Calculated properties

[r2SCAN] Zr₅In₄Al [P4/mmm]: mean interband ε2 from 800 to 2500 nm = 22
[r2SCAN] RhPd₂Cu₉ [P4/mmm]: mean interband ε2 from 800 to 2500 nm = 28
[r2SCAN+rVV10] InSn2Te4 [I-42d]: mean interband ε2 from 800 to 2500 nm = 6.9
[r2SCAN] PaCuGe [P-6m2]: mean interband ε2 from 800 to 2500 nm = 30
[r2SCAN] Ru₆ZnP₄ [P-6m2]: mean interband ε2 from 800 to 2500 nm = 37
[r2SCAN] Ta₄MnFe₃ [P4/mmm]: mean interband ε2 from 800 to 2500 nm = 29
[r2SCAN] Rh₂Zn₂Ga [P4/mbm]: mean interband ε2 from 800 to 2500 nm = 11
[r2SCAN] La₂Au₄AlSi₃ [P-4m2]: mean interband ε2 from 800 to 2500 nm = 21
[r2SCAN] TiRh5Si [P4/mmm]: mean interband ε2 from 800 to 2500 nm = 45
[r2SCAN] V₂GaSn₂ [Cmce]: mean interband ε2 from 800 to 2500 nm = 34
[r2SCAN] Pd₄PtCu₃ [Pmma]: mean interband ε2 from 800 to 2500 nm = 63
[r2SCAN] Hf5In3 [P4/mmm]: mean interband ε2 from 800 to 2500 nm = 23
[r2SCAN] Ca2AgZn3Sn4 [P-4m2]: mean interband ε2 from 800 to 2500 nm = 20
[r2SCAN] Pt₇InSn₂Bi₂ [I4/mmm]: mean interband ε2 from 800 to 2500 nm = 39
[r2SCAN] SrTa₂Nb₂O₆ [P4/mmm]: mean interband ε2 from 800 to 2500 nm = 6.1
[r2SCAN] V4Ru5Si [P4/mmm]: mean interband ε2 from 800 to 2500 nm = 39
[r2SCAN] Hf6CuAl2 [P-62m]: mean interband ε2 from 800 to 2500 nm = 22
[r2SCAN] LaEuRu₄Si₄ [P4/mmm]: mean interband ε2 from 800 to 2500 nm = 22
[r2SCAN+rVV10] La₃SnS₂ [Immm]: mean interband ε2 from 800 to 2500 nm = 9.7
[r2SCAN] Ti₂Rh₂Zn [Immm]: mean interband ε2 from 800 to 2500 nm = 38
[r2SCAN] SbAs₃ [Pmmn]: mean interband ε2 from 800 to 2500 nm = 42
[r2SCAN] Ca₂Cu₃AgP₄ [P-4m2]: mean interband ε2 from 800 to 2500 nm = 17
[r2SCAN] Nb₂Ni₃Ga [Fmmm]: mean interband ε2 from 800 to 2500 nm = 42
[r2SCAN] MgTiCu₄Al₂ [P4/mmm]: mean interband ε2 from 800 to 2500 nm = 26